{"compound": "Pd2Si (palladium silicide)", "space_group": "P31m", "system": "Re_Si center (site 2 of 2), 1 in every 9 substituted", "method": "DFT (PBEsol)", "density of states within about 0.4 eV of the Fermi energy [states/eV per atom]": 0.328}
{"compound": "AuSb", "space_group": "Fm-3m", "system": "V_Sb^{×} center, 32-atom host supercell", "method": "v2-sregTM", "density of states within about 0.4 eV of the Fermi energy [states/eV per atom]": 0.491}
{"compound": "A15 Nb3Al", "space_group": "Pm-3n", "system": "Ta substituting for Nb, 1 in 24", "method": "DFT (r2SCAN)", "density of states within about 0.4 eV of the Fermi energy [states/eV per atom]": 1.174}
{"compound": "AgAu9Mn2", "space_group": "P4/mmm", "system": "Pd_Au center (site 4 of 4), 1 in every 18 substituted", "method": "DFT (r2SCAN)", "remark": "not the ground state", "density of states within about 0.4 eV of the Fermi energy [states/eV per atom]": 0.342, "spin polarization near the Fermi level [%]": -21.00, "cell spin magnetic moment [μB]": 18.87, "largest local magnetic moment (spin contribution) [μB]": 4.490}
{"compound": "Al3La9N2", "space_group": "P-3m1", "method": "r2SCAN+SOC", "density of states within about 0.4 eV of the Fermi energy [states/eV per atom]": 0.808}
{"compound": "InRuMg2", "space_group": "P6_3/mmc", "system": "Sn_In center, 1 in every 8 substituted", "method": "MS-B86bl", "density of states within about 0.4 eV of the Fermi energy [states/eV per atom]": 0.546}
{"compound": "W3V2CN4", "space_group": "Amm2", "system": "O_N center (site 3 of 4), 1 in every 20 substituted", "method": "r2SCAN+SOC", "remark": "doubtful: the average over energy may be far from the value at the Fermi level itself, and can even change the other way", "density of states within about 0.4 eV of the Fermi energy [states/eV per atom]": 0.397}
{"compound": "Zn4NiRh3", "space_group": "P4/mmm", "system": "Au_Rh center (8-fold site), 1 in every 12 substituted", "method": "TM", "remark": "doubtful", "density of states within about 0.4 eV of the Fermi energy [states/eV per atom]": 0.523}
{"compound": "GaAlFe2La4C2", "space_group": "I4/mmm", "method": "DFT (PBEsol)", "density of states within about 0.4 eV of the Fermi energy [states/eV per atom]": 0.723, "spin polarization near the Fermi level [%]": -2.83, "Voigt–Reuss–Hill shear modulus [GPa]": 41.71, "Young's modulus E in the Hill approximation [GPa]": 108.4, "highest Γ-point phonon frequency of the simulation cell [1/cm]": 736.0, "largest local magnetic moment (spin contribution) [μB]": 0.519}
{"compound": "AlAgZr", "space_group": "P31m", "system": "Ag_i^{×} center, 27-atom host supercell", "method": "DFT (PBEsol)", "density of states within about 0.4 eV of the Fermi energy [states/eV per atom]": 0.586}
{"compound": "SnCuSb", "space_group": "P3m1", "system": "V_Sb^{×} center, 27-atom host supercell", "method": "DFT (r2SCAN)", "density of states within about 0.4 eV of the Fermi energy [states/eV per atom]": 0.377}
{"compound": "ScHfIrRh", "space_group": "F-43m", "system": "Ni substituting for Rh, 1 in 8", "method": "r2SCAN+rVV10", "density of states within about 0.4 eV of the Fermi energy [states/eV per atom]": 0.589}
{"compound": "CdLiRb2F6", "space_group": "Fm-3m", "system": "Rb_i^{×} center, 40-atom host supercell", "method": "DFT (PBEsol)", "remark": "doubtful: the average over energy may be far from the value at the Fermi level itself, and can even change the other way", "density of states within about 0.4 eV of the Fermi energy [states/eV per atom]": 0.549}
{"compound": "Cu7Au5", "space_group": "C2/m", "system": "V_Au^{×} center (next to 5 Au and 7 Cu), 36-atom host supercell", "method": "DFT (PBEsol)", "density of states within about 0.4 eV of the Fermi energy [states/eV per atom]": 0.307}
{"compound": "GaY4AsS2", "space_group": "P2/m", "system": "O_S center (site 2 of 2), 1 in every 8 substituted", "method": "HISS", "density of states within about 0.4 eV of the Fermi energy [states/eV per atom]": 0.203}
{"compound": "Ge3Sb2SeTe5", "space_group": "Cm", "method": "r2SCAN-L", "remark": "doubtful", "density of states within about 0.4 eV of the Fermi energy [states/eV per atom]": 0.262}